Simulation summary

Compound & Case & Method & Remark & Result \\
\hline
O solute at the (10$\bar{1}$2)[1$\bar{2}$10] STGB in hcp Ru & interstitial impurity, 5.84 impurity atoms per nm² & r2SCAN meta-GGA & - & shortest O-Ru distance 2.00 Å; Bader charge of the O solute -0.98 e; expansion normal to the boundary, relative to the clean one 0.46 Å \\
Rh(111) (clean surface) & surface Rh atom (bonded to 9 Rh, and to Si of the adsorbate; 0.1 Å above the adsorbate-free surface's top heavy atom) beside reacted SiH3 (split into SiH (on Rh) and 2 × H (on Rh)), at a coverage of 1.01/nm² & r²SCAN+rVV10 & other products may be lower & shortest bond length Rh-Rh 2.61 Å; longest bond length Rh-Rh 2.79 Å; bond length Rh-Si (to the adsorbate) 2.28 Å \\
amorphous Al2O3 with 7.2 OH per nm² & reaction O-H* + BCl3 → O-BCl2* + HCl, 1.11 nm² cell, gas at 10 Pa & transition-state theory on optB88-vdW//r²SCAN+rVV10 & r2SCAN+rVV10 missed its lab check on sticking probabilities; a lower path may exist; includes a surface proton's move; one patch of a glass that a learned potential made; other bonds change too; the saddle may be that of another motion; the slab has a lower form; with estimated vibrations & log10 of the net rate per site in s⁻¹, ignoring competing reactions (150 °C) 4.3; log10 of the net rate per site in s⁻¹, ignoring competing reactions (250 °C) 4.3; log10 of the net rate per site in s⁻¹, ignoring competing reactions (350 °C) 4.3; log10 of the net rate per site in s⁻¹, ignoring competing reactions (450 °C) 4.3 \\
interstitial H in a-InGaZnO$_{4}$ at a reduced density of 5.24 g/cm³ & mean over O sites coordinated by 1 In and 3 Zn & r2SCAN meta-GGA & a learned potential made the glass; not checked against measurements & energy relative to the average O site (charge +1) -0.05 eV \\
a-SiO$_{2}$ with a surface OH coverage of 4.1 per nm² & reaction SiMe(NMe2)3 → SiC7H21N3(H)* (in which the surface's O-H bond parts, with what it took from the surface in brackets; SiMe(NMe2)3 = tris(dimethylamino)(methyl)silane), 1.45 nm² supercell & optB88-vdW//r²SCAN+rVV10 & not checked against measurements; one patch of a glass that a learned potential made; the reference surface relaxed to a lower form; the slab has a lower form & reaction energy (from the separated reactants to the adsorbed products) -1.78 eV \\
bare Mo(110) & reaction MoCl5 → MoCl4* + Cl* at a full inhibitor layer of aniline (bound by aniline → C6H6N* + ½ H2; 2.6 per nm²), less one molecule per cell,, 1.54 nm² cell & rev-vdW-DF2//r²SCAN+rVV10 & not checked against measurements & reaction energy (from the separated reactants to the adsorbed products) -5.87 eV \\
amorphous In-Ga-Zn oxide (In:Ga:Zn = 1:1:2) & In atom (neighbours O at 2.06, 2.10, 2.31 and 2.32 Å; H at 1.72 Å; nearest metal Zn at 3.08 Å; 1.72 Å from the defect) at an O vacancy holding one H (charge +1; as H on metal; the missing O was bonded to 2 In and 2 Zn; nearest metals In at 1.9 Å, Zn at 2.5 Å, In at 2.6 Å, Zn at 3.0 Å and Zn at 3.4 Å) & HSE06 ΔSCF on r²SCAN geometries & not checked against measurements; a learned potential made the glass; without the cell's charged background, about 0.2 eV higher per unit of positive charge & core-level In 3d binding-energy shift (relative to its element's mean in the defect-free film) 0.23 eV \\
the gas-phase dissociative electron attachment e⁻ + SeHCl → SeH + Cl⁻ & - & B2GP-PLYP-D3(BJ)//ωB97X-D3(BJ) & not checked against measurements & thermochemical threshold energy at 0 K -1.10 eV \\